reaction ScHCp2* → ScCp2* + H* on Al/Sc-terminated Al3Sc(111) by harmonic transition-state theory on rev-vdW-DF2 (remark: this method missed its lab check on barriers) → 200 °C forward rate constant, log10(k/s⁻¹) 11.6, 300 °C forward rate constant, log10(k/s⁻¹) 11.9, 400 °C forward rate constant, log10(k/s⁻¹) 12.1, log10 of the site-normalized backward rate constant in s⁻¹ at unit coverages, 300 °C 11.5
amorphous In2O3, In atom (bonded to 6 O; 3.93 Å from the defect) at interstitial H (charge +1; as a hydroxyl; nearest metals In at 2.5 Å, In at 2.5 Å, In at 2.6 Å, In at 2.7 Å and In at 2.8 Å) by HSE06 on r²SCAN geometries (remark: such values missed their lab check, which had only other elements; a learned potential made the glass) → quadrupole coupling constant C_Q of ¹¹⁵In -227 MHz
β-Si3N4(0001) with 6.0 NH2/nm² and 6.0 NH/nm², band of the N-H stretch of hydrogen-bonded NH2 bonded to two Si (the lower in wavenumber of 2 such; one mode per cell) at the reacting site before the step N-MoCl4* + NH3 → N-MoCl3(NH2)* + HCl (earlier: MoCl5 binds at N-H and loses Cl as HCl; one surface proton had also moved), in-plane cell area of 1.5 nm² by rev-vdW-DF2 (remark: such values missed their lab check in r2SCAN+rVV10) → harmonic frequency 2759 cm⁻¹
tetragonal P42/nmc HfO2 with Y substituting 12.5% of the cation sites and F substituting 6.25% of the anion sites, stress-free, Hf28Y4O60F4 SQS supercell, one configuration by LDA (remark: not checked against measurements; the tetragonal cell is distorted, and is tetragonal only on average) → average high-frequency dielectric constant ε∞ 4.93